DFT results

With r2SCAN meta-GGA, we obtain for ZrPtAl [P-62m] a ρ(300 K) of 61.2 uOhm cm.